Ga4MnMgSe8 in C2, no. 5 by r2SCAN+rVV10 => Pugh's ratio B/G 1.89, longitudinal wave velocity 3.85 km/s, transverse wave speed cT 2.15 km/s, Debye sound velocity vD 2.39 km/s, θ_Debye 244 K, minimum lattice contribution to the thermal conductivity 0.53 W m-1 K-1
TiSr2BaO5 in Immm, no. 71 by r2SCAN => Pugh's ratio B/G 1.91, longitudinal wave velocity 6.07 km/s, transverse wave speed cT 3.37 km/s, Debye sound velocity vD 3.76 km/s, θ_Debye 452 K, minimum lattice contribution to the thermal conductivity 1.2 W m-1 K-1